Calculated properties

Compound & Symmetry & Theory & ⟨ε$_2$^inter⟩ (800–2500 nm) \\
\hline
TiSc$_4$N$_4$ & I4/m & r2SCAN & 20 \\
AuYSi$_3$ & P2/m & r2SCAN & 29 \\
PtY$_6$As$_2$S$_3$ & C2/m & r2SCAN & 22 \\
Ca2MgZn4Ge3 & P-4m2 & r2SCAN & 17 \\
Cu$_4$ScY$_2$Ge$_4$ & Immm & r2SCAN & 20 \\
ScTi2V & P4/mmm & r2SCAN & 29 \\
ScLa$_3$Ge$_2$ & Immm & r2SCAN & 25 \\
Al$_3$NiHf$_2$ & P6$_3$/mmc & r2SCAN & 33 \\
Cu$_5$Pd$_5$Ba$_2$ & Pmmm & r2SCAN & 20 \\
Sr2PtCu3 & Pmm2 & r2SCAN & 15 \\
Cr$_3$WV$_4$ & Pmmm & r2SCAN & 29 \\
SrMn4F12 & Im-3m & r²SCAN+U & 2.5 \\
Rh$_5$NbTa$_4$ & P4/mmm & r2SCAN & 22 \\
Rh6Zn5Ga & Cmmm & r2SCAN & 13 \\
InZr$_2$B$_2$ & Cmmm & r2SCAN & 20 \\
BiZr$_2$ & C2/m & r2SCAN & 24 \\
SnRhY & Pnma & r2SCAN & 28 \\
Sn$_2$Zr$_4$CN & P$\bar{3}$m1 & r2SCAN & 28 \\
Ga$_2$Au$_7$Cu$_2$ & C2/m & r2SCAN & 51 \\
Al$_6$Ir$_5$Rh & Cmmm & r2SCAN & 25 \\
LaMgGe & P4/nmm & r2SCAN & 14 \\
InZn$_{16}$Sc$_2$ & R3m & r2SCAN & 46 \\
W$_2$Sc$_2$C$_3$ & C2/m & r2SCAN & 29 \\
InPt$_4$Zr & Cmcm & r2SCAN & 28 \\
Hf4O & Fdd2 & r2SCAN & 29 \\
Au$_2$Pt$_3$ & R$\bar{3}$m & r2SCAN & 44 \\
V4SnSiC2 & P-6m2 & r2SCAN & 41 \\
YCu6In6 & Immm & r2SCAN & 39 \\
ZnPd$_6$Y & P4/mmm & r2SCAN & 34 \\
ZnOsSc$_2$ & P4/mmm & r2SCAN & 16 \\
YCoRh2C & P4/mmm & r2SCAN & 31 \\
NiV$_2$Ge & P4/mmm & r2SCAN & 32 \\